Simulation summary

compound & symmetry & system & theory & result \\
\hline
PtLaSbO$_6$ & P312, no. 149 & -0.8% (0001) biaxial strain & r²SCAN & lowest optical phonon at the zone centre (negative if imaginary) 119.0 cm⁻¹; mean electronic relative permittivity 4.495; long-wavelength refractive index (mean over directions) 2.120; birefringence (extraordinary less ordinary index) -0.192 \\
intermetallic NbRh$_2$Hg & I4/mmm, no. 139 & -2% (001) biaxial strain & r²SCAN & lattice constant a 4.063 Å; lattice constant c 7.600 Å; density 13.22 g/cm³; mean distance to the nearest neighbour 2.782 Å; shortest distance from Nb to its first shell of neighbours 2.782 Å; longest distance from Nb to its first shell of neighbours 2.873 Å \\
intermetallic Ti$_2$CoAl$_8$ & P4/mmm, no. 123 & - & EAM (force field) & volume 17.1 Å³/atom \\
ordered Al$_{0.5}$In$_{0.5}$P$_{0.25}$As$_{0.25}$Sb$_{0.5}$ & Fmm2, no. 42 & [100] axis strained uniaxially by -1% & r2SCAN+D3(BJ) & volume 27.4 Å³/atom \\
HfPdAgAl & F-43m & on the lattice of HfPdAgIn & r2SCAN+rVV10 & density of states within about 0.2 eV of the Fermi level 0.390 states/eV per atom; mean Fermi velocity 5.434 10⁵ m/s \\
Pd3AgCu2 & P-3m1 & - & r²SCAN & density of states within about 0.2 eV of the Fermi level 0.445 states/eV per atom \\
intermetallic W$_2$Ru$_3$Al$_3$ & P-6m2, no. 187 & - & MS2 & volume 14.2 Å³/atom \\
In4AlN2As3 & R3m & - & PBEsol & volume 21.5 Å³/atom \\
NaSbO$_2$ & C2/c, no. 15 & - & HSE06 & computed band gap 2.33 eV \\
intermetallic NiPt$_2$Pd & P4/mmm, no. 123 & - & EAM (force field) & lowest optical phonon at the zone centre (negative if imaginary) 75.33 cm⁻¹ \\
MAX-phase AlTi$_2$N & - & [1-100] axis strained uniaxially by -2% & TPSS & density of states within about 0.2 eV of the Fermi level 0.460 states/eV per atom \\
intermetallic WCo$_3$AlCu & I4/mmm, no. 139 & - & PBEsol & energy of mixing from WCo3Al2 and WCo3Cu2 in the P4/mmm structure -4.415 meV/atom; Poisson's ratio (Hill average) 0.293; longitudinal speed of sound in a polycrystal 5.801 km/s; transverse speed of sound in a polycrystal 3.141 km/s; elastic Debye temperature 460.8 K \\